DFT results

compound; symmetry; case; functional; cell volume per atom [Å3/atom]
monoclinic CdO₂S₂Zn₃; C2, no. 5; -; r2SCAN+D3(BJ); 16.1
Ca2Al2Se5; P-3m1; -; r2SCAN+D3(BJ); 25.6
tetragonal intermetallic MoPt₈; I4/mmm, no. 139; -; GGA-PBEsol; 15.0
tetragonal scandium aluminum nitride ScAlN₂; I4₁/amd, no. 141; (001) in-plane biaxial strain of -0.75%; GGA-PBEsol; 9.8